Simulation summary

Within r2SCAN, the (103) surface of Mo3Mn (P4/nmm) is found to have a surface formation energy of 2.85 J/m2.